According to HSE06 on r2SCAN+rVV10 geometries, the 8-formula-unit anatase TiO2 cell containing 2 substitutional Ga_Ti and 2 interstitial H_i (lowest-energy configuration found, zero stress) (remark: the same calculation in r2SCAN+rVV10 missed its lab check; these methods wrongly put other TiO2 phases below rutile) has an energy relative to rutile of -11.1 meV per formula unit.